Formula  Space group  Case  Functional  Result
GaAlNP  R3m, No. 160  -  PET-OMAD-S (machine-learned potential)  elastic stiffness constant C44 53.44 GPa; Poisson's ratio νH in the Hill approximation 0.290; empirical-model Hv 7.926 GPa; longitudinal wave velocity of the polycrystalline aggregate 6.827 km/s; polycrystalline transverse sound velocity 3.710 km/s; elastic Debye temperature θD 495.0 K
Si4CGe3  Amm2, No. 38  under uniaxial strain of -1% in the [010] direction  GGA-PBEsol  longest C–X distance (X = first-shell neighbor) 2.122 Å; mean transverse normal strain 0.259 %